Simulation summary

Compound & System & Method & Remark & Result \\
\hline
amorphous SiO2 (densified) & one Cl2 molecule, static geometry at the minimum-energy site of one simulation cell, centre 2.75 Å from the closest atom of the guest-free glass, closest contact Cl···O = 2.80 Å & r²SCAN+rVV10 & the glass is a bond-switching model; for the intact gas, which may also react with the glass & net Bader charge on the molecule 0.00 e; bond length of the molecule 1.976 angstrom; maximum displacement magnitude among the glass matrix atoms 0.31 angstrom; energy cost of deforming the glass 0.20 eV \\
non-crystalline SiC hydrogenated to 42 at.% H (cell formula Si40C44H60) & one NO molecule, static geometry at the minimum-energy site of one simulation cell, centre 2.91 Å from the closest atom of the guest-free glass, closest contact O···H = 2.60 Å & r²SCAN+rVV10 & the glass is a bond-switching model; the search can miss sites where the gas takes an electron or reacts & net Bader charge on the molecule -0.04 e; guest-to-free-molecule spin moment ratio 0.99; bond length of the molecule 1.167 angstrom; maximum displacement magnitude among the glass matrix atoms 0.04 angstrom; energy cost of deforming the glass 0.00 eV \\
carbon-doped oxide (SiCOH) with one CH3 for every three Si (amorphous Si30C10O55H30 model) & one CO molecule, at one cell's bottleneck, in a ring of 11 Si and 11 O atoms, centred 1.73 Å from the nearest atom of the undisturbed glass, closest contact O to H 2.29 Å, at the transition state & r²SCAN+rVV10 & the glass is a bond-switching model & net Bader charge on the molecule -0.03 e; bond length of the molecule 1.141 angstrom; maximum displacement magnitude among the glass matrix atoms 1.13 angstrom; energy cost of deforming the glass 0.40 eV \\
porous OSG (SiCOH) with CH3/Si = 2/3 (Si27C18O45H54 cell) & one Cl2 molecule, static geometry at the minimum-energy site of one simulation cell, centre 2.83 Å from the closest atom of the guest-free glass, closest contact Cl···O = 2.86 Å & r²SCAN+rVV10 & the glass is a bond-switching model; for the intact gas, which may also react with the glass & net Bader charge on the molecule -0.02 e; bond length of the molecule 1.998 angstrom; maximum displacement magnitude among the glass matrix atoms 1.06 angstrom; energy cost of deforming the glass 0.03 eV \\
a-SiCN:H (21 at.% H, Si46N32C26H28) & one NH3 molecule, at the saddle point, passing through a ring of 9 Si, 3 C and 6 N at one cell's bottleneck, centered 1.9 Å from the nearest atom of the glass before gas insertion, closest approach H to H 1.66 Å & r²SCAN+rVV10 & the glass is a bond-switching model; for the intact gas, which may also react with the glass & net Bader charge on the molecule -0.02 e; max. bond length (molecule) 1.015 angstrom; maximum displacement magnitude among the glass matrix atoms 1.38 angstrom; energy cost of deforming the glass 0.40 eV \\
amorphous carbon-doped silicon oxide (SiCOH) with a methyl/Si molar ratio of unity (represented by Si22C22O33H66) & one CO2 molecule, TS geometry at one supercell's bottleneck, centred 1.25 Å from the nearest atom of the empty host, with a closest O–H contact of 2.51 Å & r²SCAN+rVV10 & the glass is a bond-switching model; the gas only turns or shifts at the saddle; one of the path's saddles is unconfirmed, so the barrier may be too low & net Bader charge on the molecule -0.04 e; max. bond length (molecule) 1.168 angstrom; maximum displacement magnitude among the glass matrix atoms 1.89 angstrom; energy cost of deforming the glass 0.34 eV; strain energy still stored in the matrix after removal of the gas species 0.04 eV \\
amorphous Si4O5N2 & one NO molecule, at one cell's bottleneck, in a ring of 7 Si, 4 N and 3 O atoms, centred 1.99 Å from the nearest atom of the undisturbed glass, closest contact N to N 2.38 Å, at the transition state & r²SCAN+rVV10 & a learned potential made the glass; the search can miss sites where the gas takes an electron or reacts & net Bader charge on the molecule -0.13 e; guest-to-free-molecule spin moment ratio 0.96; bond length of the molecule 1.170 angstrom; maximum displacement magnitude among the glass matrix atoms 0.61 angstrom; energy cost of deforming the glass 0.41 eV \\
H-containing amorphous SiOCN (11 at.% H, simulated as Si40O40N18C10H14) & one H2O molecule, static geometry at the minimum-energy site of one simulation cell, centre 1.99 Å from the closest atom of the guest-free glass, closest contact H···N = 1.83 Å & r²SCAN+rVV10 & the glass is a bond-switching model; for the intact gas, which may also react with the glass & net Bader charge on the molecule -0.01 e; max. bond length (molecule) 0.990 angstrom; maximum displacement magnitude among the glass matrix atoms 0.32 angstrom; energy cost of deforming the glass 0.08 eV \\